When K₂PtC₂ in P3̄m1 (under +1.8% shear between [112̄0] and [11̄00]) is calculated with SCAN (remark: doubtful), the hole effective mass mh* harmonically averaged over directions is 0.415 m₀. We ran DFT (PBEsol) on AgCuCo in I4mm (P = 3 GPa) and found that its density of states N(E) averaged over approximately EF ± 0.2 eV is 0.997 states/eV per atom, its average vF is 3.057 10⁵ m/s, its degree of spin polarisation around EF is -70.10 % and its largest local spin magnetic moment μ_spin is 1.607 Bohr magnetons. When LuPtCu4 in F-43m is calculated with DFT (LDA), the density of states N(E) averaged over approximately EF ± 0.2 eV is 0.595 states/eV per atom. We ran SCAN on NbWCP in Pmma and found that its density of states N(E) averaged over approximately EF ± 0.2 eV is 0.466 states/eV per atom.